Calculated properties

compound; case; method; remark; result
Al(C2H5)3Cl* fragmentation step giving Al(C2H5)2Cl* + C2H5* on an Al3Sc(111) slab with an Al/Sc mixed termination; -; RPBE//rev-vdW-DF2; this method puts whole depositions too far uphill; reaction energy at infinite separation of the adsorbed species -0.46 eV
ionizing collision of an electron with a free TeH(SiH3) molecule producing Te(SiH3) + H⁺ + 2e; -; r²SCAN-D4//ωB97X-D3(BJ); not checked against measurements; thermochemical threshold E_th(0 K) 16.28 eV
the reaction N(CH3)3* → CH3N(CH2)CH3* + H* on Al/Rh-terminated RhAl(110); -; rev-vdW-DF2; -; "transition-state C–H bond length for the bond being broken 1.53 Å; imaginary frequency of the transition state (magnitude, rigid slab) 981 cm⁻¹; q_Bader(ads) at the TS -0.26 e; ZPE correction to E_a,fwd -0.17 eV"
wurtzite AlN with Zn on 16.7% of the cation sites and Ti on 16.7% of the cation sites; (0001) film at -1% biaxial strain, one quasi-random Al32Zn8Ti8N48 cell; r²SCAN; not checked against measurements; "lattice constant a 3.136 Å; c 5.078 Å"